Computed values

r²SCAN+SOC predicts that Ti4C3 (C2/m, no. 12) has a volume per atom of 11.5 A^3/atom.